Simulation summary

Within DFT-r2SCAN, Ti2Ru3AgAl2 (I-4m2) is found to have a phonon-limited in-plane resistivity ρab at 300 K of 21.05 μΩ cm, a phonon-limited resistivity along the c axis at 300 K of 62.50 μΩ cm, a λe-ph of 0.226 and an average distance an electron travels between collisions at 300 K of 7.793 nm. RuAu (Fddd) was studied in WC, where its mean density of states in a window of roughly ±0.4 eV centred on EF equals 1.119 states/eV per atom. MgZnTe2 (Pmc2_1) (+2.4% isotropic strain within the (100) plane) was studied in DFT-HSE06, where its theoretical min. direct gap equals 2.292 eV. Cd2SnPbGe2P2As2 (P1) was studied in DFT (LDA), where its mean density of states in a window of roughly ±0.4 eV centred on EF equals 0.137 states/eV per atom and its alloy formation enthalpy from the P1 parent compounds CdSnGePAs and CdPbGePAs equals 1.399 meV atom⁻¹. Within MACE-MPA-0 (machine-learned potential), BaGaSi (P4/nmm) is found to have an average volume per atom of 28 Å³/atom. Within DFT-r2SCAN, In6WO12 (R-3) (+3% isotropic strain within the (0001) plane) is found to have a static εr of 66. Within DFT-r2SCAN, Sn2GeSiO8 (Cmm2) is found to have an average electron effective mass of 0.26 m_0. Within DFT-PBEsol, YScV2O8 (I-4) is found to have a polycrystalline transverse sound velocity of 3.475 km s⁻¹ and a θD from elastic constants of 523.2 K. Within r²SCANh+SOC, Ge7Si (R3m) is found to have a theoretical min. direct gap of 0.936 eV. Within TASK, Rb2AuBi (Cmcm) is found to have a theoretical band-gap energy of 2.0 eV. B-V2O5 (C2/c) (+3% shear strain between [001] and [010]) was studied in evGW0@PBEsol, where its theoretical band-gap energy equals 3.1 eV. Measurements on unstrained V2O5 (Pmmn) find a band gap of 2.23 eV. Within DFT-PBEsol, CdBe4S2Se3 (R3m) is found to have an incompressibility of 76 GPa. Cs2AuI (Fm-3m) was studied in DFT-PBEsol, where its average volume per atom equals 42 Å³/atom. Within DFT-r2SCAN, TiNi2In (Fm-3m) is found to have an average volume per atom of 14 Å³/atom. ZnSiAs2 (R3m) (-2% isotropic strain within the (11-20) plane) was studied in DFT-PBEsol, where its average volume per atom equals 21 Å³/atom. Within MACE-MPA-0 (machine-learned potential), AgLiAl2Se4 (I-4) is found to have a C44 of 24.89 GPa, a maximum phonon frequency at Γ (simulation cell) of 343.0 cm-1, a Poisson's ratio νH in the Hill approximation of 0.320, a polycrystalline longitudinal sound velocity of 3.958 km s⁻¹, a polycrystalline transverse sound velocity of 2.039 km s⁻¹ and a θD from elastic constants of 233.6 K. Within DFT-r2SCAN, HfZr3C2N2 (Pmmm) (cell parameters taken from HfTi3C2N2) is found to have a mean NN distance of 2.171 Å and a mean bond length between the Zr site and its 6 nearest neighbours of 2.189 Å. Within DFT-HSE06, Ti4Ta4CrMo (P-1) (-2.4% biaxial strain in the (001) plane) is found to have a mean density of states in a window of roughly ±0.2 eV centred on EF of 0.848 states/eV per atom, a strain-induced change in total energy of 17.61 meV atom⁻¹ and an average in-plane stress (σxx + σyy)/2 (tensile > 0) of -7.236 GPa. Au3Cu5 (Cmmm) (pressurized to 12 GPa) was studied in DFT-PBEsol, where its mean density of states in a window of roughly ±0.2 eV centred on EF equals 0.272 states/eV per atom. TaNb2Te6H3 (Cm) was studied in DSH, where its theoretical min. direct gap equals 1.784 eV. Within WC, SrP4 (P2_1/c) (remark: doubtful: it includes the strain energy of another functional's geometry) is found to have an E_form of -0.5 eV/atom. Within DD-RSH-CAM+SOC, chalcopyrite BeCN2 (I-42d) is found to have a theoretical min. direct gap of 6.123 eV. Within DFT-PBEsol, Rb2CdO2 (I4/mmm) is found to have an average electron effective mass of 0.63 m_0. KHg2InSe4 (I222) was studied in evGW0@r²SCAN, where its theoretical band-gap energy equals 2.7 eV.